regular O atom near the a-Al₂O₃/a-In₃GaZn₂O₈ interface, 0.4 Å into the amorphous Al2O3 from interface 2, total charge +1, reaction: O-H → H on another O, sought towards the channel's middle by r²SCAN + transition-state theory with a kT/h prefactor (remark: one path at one site in one model; not checked against measurements) -> base-10 logarithm of the zero-point-corrected forward rate in s⁻¹ at 125 °C 8.5, base-10 logarithm of the zero-point-corrected forward rate in s⁻¹ at 400 °C 10.5, base-10 logarithm of the reverse rate constant (s⁻¹) including zero-point energy at 125 °C 1.1, base-10 logarithm of the reverse rate constant (s⁻¹) including zero-point energy at 400 °C 6.1
gaseous Mo(Me-amd), name: (N,N'-dimethylacetamidinato)molybdenum by PBE0-D3(BJ)//ωB97X-D3(BJ) (remark: not checked against measurements) -> first vertical ionization energy 5.70 eV, adiabatic IP 5.18 eV, vertical electron affinity EA_v 0.11 eV
Ti₂N (dititanium nitride) [No. 136], F bound to the Ti vacancy, F coordinated by 5 Ti and 2 N by RPBE on rescaled r²SCAN geometries (remark: not checked against measurements) -> Eb of interstitial F to the vacancy (no ZPE, Eb > 0 for attraction) 1.33 eV, F–vacancy binding energy (relative to interstitial F, positive for attraction, with r2SCAN ZPE correction) 1.33 eV
gaseous GeMe2(OMe)2, name: dimethoxydimethylgermane by binary-encounter-Bethe (BEB) theory on Hartree-Fock orbitals with an ωB97M-V threshold (remark: not checked against measurements) -> σ_max (total electron-impact ionization) 17.1 Å², electron energy at the ionization cross section maximum 80 eV
gaseous MoOCl(OEt), name: chloro(ethoxo)oxomolybdenum by ωB97M-V//ωB97X-D3(BJ) (remark: the singlet is spin-contaminated, so the true gap may differ much) -> triplet-to-singlet electronic energy change 0.18 eV
amorphous SiO₂ with a surface OH density of 4.1 nm⁻², surface Si atom (bonded to 3 O, and to F of the adsorbate; 1.7 Å below the adsorbate-free surface's top heavy atom) beside reacted XeF2 (split into FXe (on O) and F (on Si)), θ = 0.69 nm⁻² by r²SCAN ΔSCF on r²SCAN+rVV10 geometries (remark: its lab check passed, but had no case like this; one small patch, and a learned potential made the glass; the surface is metastable, as it has a lower form; other products may be lower) -> Si 2p3/2 core-level binding energy (CLBE, from the surface's pre-adsorption vacuum level, aligned to one measured peak) 109.47 eV, Si 2p3/2 chemical shift referenced to the substrate's own Si 2p3/2 line 0.61 eV, initial-state term of ΔEB(Si 2p3/2) relative to the substrate line 0.27 eV, ΔBE_final(Si 2p3/2) vs. substrate peak 0.34 eV
clean Mo(110), bis(cyclopentadienyl)ruthenium adsorbed, surface cell area 1.12 nm², p = 10 Pa by transition-state theory on rev-vdW-DF2//r²SCAN+rVV10 (remark: this method missed its lab check on desorption; crowded by its periodic images; the adsorbed molecule has a nearly broken bond) -> base-10 logarithm of the equilibrium fractional coverage of the intact adsorbate at 250 °C, without reactions 0.0
Li atom occupying an Ti site in amorphous Ti₄₂C₁₇N₄₁, mean value over the sites sampled by r2SCAN (remark: not checked against measurements; a learned potential made the glass; only 2 sites gave a value; sites were chosen for an easy hop of the host's atom) -> dopant–vacancy pair binding energy, adjacent Ti vacancy, positive if attractive -0.12 eV, activation barrier for a jump into an adjacent vacant Ti site 0.40 eV, activation energy of the vacancy hop relative to that of Ti itself (difference in barriers minus vacancy binding) -0.97 eV
SrCp2 adsorbed on bare Cu(111), coverage 1.14 × 10¹⁴ cm⁻², molecular state by r²SCAN+rVV10 -> deformation energy of the substrate 0.14 eV, adsorbate contribution to the deformation energy 0.41 eV, interaction energy of the deformed adsorbate and surface -1.94 eV, non-local van der Waals contribution to the adsorption energy -0.73 eV
Al(CH₃)* → Al* + CH₃* on the Al/Co-terminated CoAl(110) surface by r²SCAN+rVV10//rev-vdW-DF2 (remark: the same calculation in rev-vdW-DF2 missed its lab check; the slab's lower magnetic state isn't used) -> activation energy (Ea) relative to the adsorbed reactant state 1.38 eV
IrAl/Hf₀.₅Zr₀.₅O₂/IrAl capacitor (polar Pca2_1 (001) film, (110) electrodes, short-circuited), thickness = 8 cation planes, ordered alloy configuration, misfit strain applied to the CsCl-type IrAl electrodes, abrupt interfaces and a single domain assumed, polarization w.r.t. nonpolar cubic fluorite by RPBE on r²SCAN+rVV10 geometries (remark: the same calculation in r2SCAN+rVV10 missed its lab check; includes any change in the interface's bonding) -> n-type SBH difference between polarization states (away from minus toward the electrode) -0.01 eV
H atom elimination from ScHCl₂ upon gas-phase electron capture to leave the ScCl₂⁻ anion by r²SCAN-D4//ωB97X-D3(BJ) (remark: not checked against measurements) -> reaction threshold energy from thermochemistry at 0 K 1.54 eV
dissociative electron ionisation of an isolated PbS molecule (products: Pb, S⁺, 2 e⁻) by PBE0-D3(BJ)//ωB97X-D3(BJ) (remark: not checked against measurements; an atom's spin-orbit lowering may be too small) -> reaction threshold energy from thermochemistry at 0 K 14.20 eV
amorphous In-Ga-Zn oxide (In:Ga:Zn = 2:1:2), O atom (of those within 4 Å) whose 1s level changes most at an O vacancy holding one H (charge -1; with two electrons trapped on metals) by LAK ΔSCF on r²SCAN geometries (remark: not checked against measurements; a learned potential made the glass; without the cell's charged background, about 0.2 eV higher per unit of positive charge; most sites may ionize in a larger cell; some sites aren't minima in HSE06; some sites include a lasting rearrangement of the glass; most sites are probably less stable than at charge +1) -> avg. ΔBE(O 1s) (10 sites, vs. mean O BE of the defect-free film) -0.21 eV, lowest of 10 site-resolved oxygen 1s binding-energy shifts, with the oxygen mean in the defect-free film taken as zero -0.94 eV, O 1s core-level binding energy shift relative to the O average in the defect-free film (maximum over 10 sites) 0.61 eV
bare monoclinic HfO2(-111), reaction Hf* + CH3COOH(g) → Hf(CH3COO)* + H* (on O) at a top Hf atom (originally bonded to 6 O), 1.31 nm² cell by HSE06-D3(BJ)//r²SCAN+rVV10 (remark: not checked against measurements) -> reaction energy for uptake of the ligand -2.90 eV
InGaZnO₄ in the amorphous state, O atom (bonded to 2 In and 2 Zn; to 2 In and 1 Zn without the defect; 3.94 Å from the defect) at an O vacancy (charge +2; the missing O was bonded to 1 In, 1 Ga and 1 Zn; nearest metals Zn at 2.0 Å, Ga at 2.3 Å, In at 2.5 Å, Ga at 3.1 Å and Ga at 3.3 Å) by r2SCAN (remark: such values missed their lab check; a learned potential made the glass) -> C_Q(¹⁷O) -2.17 MHz, asymmetry parameter η of the electric field gradient tensor 0.62
N on O's site in amorphous In-Ga-Zn oxide (In:Ga:Zn = 1:1:2), mean over 4 sites with 2 Ga + 1 Zn around the replaced O by HSE06 (remark: a learned potential made the glass; not checked against measurements, and a related check on crystals missed; a single hole may be bound too weakly) -> U_eff 0.18 eV
gas-phase dissociative electron attachment e⁻ + CoCp(C2H4)2 → CoCp(C2H4)⁻ + C2H4 by B2GP-PLYP-D3(BJ)//ωB97X-D3(BJ) (remark: not checked against measurements; the double hybrid and the other functionals disagree; spin-contaminated) -> reaction threshold energy from thermochemistry at 0 K 1.09 eV
the reaction AlH2(Cp)* → AlH2* + (Cp)* on Al-terminated γ-TiAl(110) by harmonic transition-state theory on r²SCAN+rVV10//rev-vdW-DF2 (remark: the same calculation in rev-vdW-DF2 missed its lab check on barriers; the slab's lower magnetic state isn't used) -> log10 of the site-normalized backward rate constant in s⁻¹ at unit coverages, 300 °C 10.0, common logarithm of the reaction probability per molecule striking the surface from the gas at 300 °C 0.0
aqueous-phase scission of the germanium–silicon bond in GeH₂(SiH₃)-SiH₃ (a molecular model for SiGe) by NH₃, microsolvated by 3 additional H2O, c(etchant) = 1 mol/L, direct path without an adduct by PBE0-D3(BJ)/SMD//B3LYP-D4 (remark: this method missed its lab check) -> free energy of the pre-reaction complex with respect to the isolated reactants at 25 °C 26.3 kJ/mol, relative Gibbs energy ΔG of the intermediate (bond cleaved, incoming group bound to the central atom, 25 °C, separated reactants as zero) 159.5 kJ/mol, TS2 free energy vs. free reactants (2 H transfers, 25 °C) 168.6 kJ/mol, ΔG(separated reactants → product complex) at 25 °C 55.1 kJ/mol
atomic F adsorbed on bare TaC(100), coverage 0.78 per nm² by r²SCAN+rVV10 -> adsorbate charge state from Bader charge analysis (net charge, electron gain negative) -0.70 e, ΔΦ_ads 0.34 eV, adsorbate magnetic moment, Hirshfeld spin analysis, magnitude 0.00 μB
θ-aluminum oxide [No. 12], vacancy on the O sublattice (VO), charge +1, spin 1/2, on the O site with 3 Al at a mean 1.83 Å, about Cs symmetry, nucleus: Al with 5 O at 1.84 to 1.97 Å, 3.43 Å from the atom with the most spin, mean of 2 alike by HSE06 (remark: this charge is never the stable one; the isotropic part lacks core polarization) -> smallest-magnitude principal component of A(²⁷Al) 36.6 MHz, principal ²⁷Al hyperfine coupling of second-largest magnitude 36.7 MHz, largest-magnitude principal value of the ²⁷Al hyperfine tensor 54.3 MHz
(Ca, Ti)-codoped w-GaN with Ca on 4.17% and Ti on 4.17% of cation sites, stress-free, single Ga₄₄Ca₂Ti₂N₄₈ special quasirandom structure, collective polarization reversal through the hexagonal-BN-like intermediate by LDA (remark: not checked against measurements) -> ΔEsw (switching barrier) 411.7 meV per formula unit, energy of the polarization-reversed state with respect to the starting state, for a fixed dopant arrangement 2.7 meV per formula unit, ½ΔP on switching, c-axis component 133.7 μC/cm2
one titanium atom incorporated on the tantalum sublattice of Al₃Ta at 1.3 Å below the aluminum-terminated (110) face by BEEF-vdW on rescaled rev-vdW-DF2 geometries (remark: the same calculation in rev-vdW-DF2 missed its lab check on pure metals) -> substitution energy of Ti for Ta relative to bulk Ti and bulk Ta -0.39 eV, energy change on moving the impurity to this site from an equivalent site 4.0 Å below the surface -0.08 eV
TiO₂ (anatase, 8 f.u.) with Ti partially replaced by 1 Y and 1 V, lowest in energy of the arrangements tried, relaxed to σij = 0, Cm space group by r²SCAN+rVV10 (remark: not checked against measurements; functionals give different space groups) -> mean bond distance around Ti 1.937 Å, shortest Ti–X bond (X = any bonded atom) 1.794 Å, effective coordination number (ECoN) of Ti 5.7, largest Ti displacement magnitude u_max from ideal positions 0.24 Å, mean bond distance around Y 2.226 Å, shortest Y–X bond (X = any bonded atom) 2.170 Å
Si (silicon), Ta interstitial (Taᵢ), charge +1, spin 1, about C3v symmetry, nucleus: Si with 4 Si at 2.34 to 2.35 Å, 4.54 Å from the atom with the most spin, mean of 6 alike by HSE06 (remark: the ground state is unsure; sensitive to the k-mesh; the isotropic part lacks core polarization) -> ²⁹Si Fermi contact term -5.23 MHz, anisotropic HF interaction constant b for ²⁹Si (defined by A∥ = a + 2b) -0.14 MHz
yttrium- and gallium-doped Pca2_1 ZrO₂ with the two dopants on 6.25% and 6.25% of the cation sites respectively and 3.12% of the O sites vacant for charge compensation, at zero stress, single quasirandom Zr₂₈Y₂Ga₂O₆₂ supercell without domain walls, tensor axes: 1 long axis, 3 along P (P = 0 in fluorite) by HSE06 (remark: not checked against measurements; the polar phase is strongly distorted) -> C11 304 GPa, C22 390 GPa, C33 386 GPa, C23 129 GPa, C13 99 GPa, C12 123 GPa
HfC [Fm-3m], slip by 1/6[-1-12] on (111) by r2SCAN (remark: not checked against measurements) -> theoretical shear strength from the maximum slope of the γ-surface slip path, with relaxation only perpendicular to the slip plane 26.76 GPa, γ-surface energy at the full slip vector, atoms relaxed only perpendicular to the slip plane 2934 mJ/m²
beta-Si3N4 [P63/m], Si on N's site next to interstitial O, charge 0, spin 1/2, on the N site with 3 Si at a mean 1.74 Å, about C1 symmetry, nucleus: Si with 1 N at 2.07 Å and 1 Si at 2.27 Å, part of the defect and with the most spin by PBEsol on HSE06 geometries (remark: this charge is never the stable one; the isotropic part lacks core polarization) -> ²⁹Si Fermi contact term -6.43 MHz, anisotropic HF interaction constant b for ²⁹Si (defined by A∥ = a + 2b) -79.1 MHz
gaseous B(OEt)2, name: diethoxoboron by binary-encounter-Bethe (BEB) theory on Hartree-Fock orbitals with an ωB97M-V threshold (remark: not checked against measurements) -> electron collisional ionisation rate coefficient in a Maxwellian plasma with kT_e = 2 eV 3.6e-16 m³/s, electron collisional ionisation rate coefficient in a Maxwellian plasma with kT_e = 3 eV 2.4e-15 m³/s, electron collisional ionisation rate coefficient in a Maxwellian plasma with kT_e = 5 eV 1.6e-14 m³/s, electron collisional ionisation rate coefficient in a Maxwellian plasma with kT_e = 10 eV 9e-14 m³/s
a 6-atom Ag cluster on monolayer WSe2, lowest flat-lying form by r²SCAN+rVV10 (remark: the flat form isn't level) -> shortest Ag-Ag internuclear distance in the cluster 2.66 Å, nearest-neighbour distance to surface Se 2.71 Å, Bader charge transfer from the cluster to the support (positive when the cluster loses electrons) 0.17 e, sum of the Hirshfeld spin moments of the cluster atoms 0.0 μB, E_adh, frozen free-cluster reference (positive = bound) 1.98 eV
one added water molecule (whole or as two hydroxyls) in amorphous Ga-Zn oxide (Ga:Zn = 1:1), at a site beside a void where it rests at charge 0 as two hydroxyls, with O bonded to Ga at 2.01 Å, Zn at 2.10 Å, Ga at 2.14 Å, and O bonded to Ga at 2.01 Å, Zn at 2.04 Å by HISS (remark: a learned potential made the glass; not checked against measurements, and a related check on crystals missed; one site in one model) -> dissociation energy ΔE_diss (intact molecule → two hydroxyls) -0.15 eV